Computed values

lithium fluoroborate (P-43m) by rSCAN → formation energy -3.1 eV/atom; vs observed: LiBF4 (P3121): formation enthalpy = -1838.4 kJ/mol (298 K)
CuAu-ordered Ga0.5Al0.5N by optB88-vdW (remark: doubtful: it includes the strain energy of another functional's geometry) → formation energy -1.1 eV/atom
LaCeB8C4 (I4/mmm) by PET-OMat-S (machine-learned potential) → formation energy 0.0 eV/atom
HgCdSTe (P2) by PBE → formation energy -0.2 eV/atom
NbPtSe2Te2 (P3m1) by PBEsol (remark: doubtful: it includes the strain energy of another functional's geometry) → formation energy -0.3 eV/atom
TaNi2Si (P4mm) by r2SCAN (remark: doubtful: it includes the strain energy of another functional's geometry) → formation energy -0.3 eV/atom
MgCu2-type Al2Sr (Fd-3m) by PW91 → formation energy -0.3 eV/atom
GaAl3As4 (Pmm2) by MACE-MPA-0 (machine-learned potential) (remark: doubtful: it relaxed to a cell whose proportions differ from the given one's by over 8%) → formation energy -0.2 eV/atom
In9Co2K (P6/mmm) by optB88-vdW → formation energy -0.1 eV/atom
rock-salt tin monotelluride (Fm-3m) by MACE-MPA-0 (machine-learned potential) (remark: doubtful: it includes the strain energy of another functional's geometry) → formation energy -0.3 eV/atom; vs observed: formation enthalpy = -14.5 kcal/mol (298 K)
NiCo2Fe3 (Cmmm) by PET-OMat-S (machine-learned potential) → formation energy 0.0 eV/atom
RuCuAl2 (P4/mmm) by PBEsol → formation energy -0.5 eV/atom